DFT results

Formula	Space group	Case	Functional	Remark	Formation energy [eV]
YSc5N6	P-3m1	neutral point defect Va_N (site 3 of 3), 36-atom supercell, referenced to the pure elements	rev-vdW-DF2	doubtful: it includes the strain energy of another functional's geometry	3.49
MgGeN2 (magnesium germanium nitride)	R3m	neutral point defect Va_N (next to 3 Ge and 1 Mg), 28-atom supercell, referenced to the pure elements	DFT-PBE	doubtful: it includes the strain energy of another functional's geometry	2.40
PdPTe	Cm	neutral point defect H_i, 24-atom supercell, referenced to the pure elements	DFT (LDA)	-	0.11
GaBNSb	R3m	neutral point defect B_Ga, 28-atom supercell, referenced to the pure elements	SevenNet-l3i5 (machine-learned potential)	doubtful: it includes the strain energy of another functional's geometry	0.85
Ge3Si2C	P3m1	neutral C-on-Si antisite (site 1 of 2), 24-atom cell, from the pure elements	DFT-r2SCAN	-	1.18
CdHg2SeTe2	P3m1	neutral point defect Te_Se, 24-atom supercell, referenced to the pure elements	SevenNet-0 (machine-learned potential)	-	0.15
HfS2 (hafnium disulphide)	P63mc	neutral point defect S_i, 24-atom cell, Hf-rich growth conditions	PBE+D3(BJ)	-	3.68
ZrSnTe4	-	neutral point defect Va_Te (next to 1 Sn and 2 Zr) in a sheet, 36-atom supercell, referenced to the pure elements	PET-OMAD-S (machine-learned potential)	-	0.72
ordered Ge0.5Si0.5O2	Cmmm	neutral point defect Va_Ge, 24-atom supercell, referenced to the pure elements	DFT-PBEsol	doubtful: the cell isn't fully relaxed	11.08
Mg2Cd2S3Se	Cmmm	neutral point defect O_i, -1% biaxial strain in the (010) plane ({001} in the parent tetragonal cell), 32-atom supercell, referenced to the pure elements	DFT (LDA)	doubtful: it includes the strain energy of another functional's geometry	-1.74
HfSn3S8	R-3m	neutral Sn-on-S antisite (next to 3 Sn), 24-atom cell, from the pure elements	PET-OMAD-S (machine-learned potential)	-	0.77
wurtzite BeO	P63mc	neutral O interstitial, under +2.4% of biaxial strain in the (0001) plane, 36-atom cell, Be-rich	MACE-MPA-0 (machine-learned potential)	-	8.70
TaMoS2Se2	P-6m2	neutral point defect Ta_Se, -3% biaxial epitaxial strain on (0001) (ordered-phase indexing), 24-atom simulation cell, elemental phases as reference	DFT (LDA)	doubtful: it includes the strain energy of another functional's geometry	2.23
CaF2 (calcium difluoride)	Fm-3m	neutral point defect F_i, 24-atom cell, Ca-rich growth conditions	DFT (LDA)	-	7.21
ordered Mo0.5W0.5Te2	P-1	neutral point defect Va_Mo, 24-atom supercell, referenced to the pure elements	rVV10	doubtful	2.66
GdS	Fm-3m	neutral Gd vacancy, 32-atom cell, Gd-rich	DFT-PBEsol	not the ground state	2.29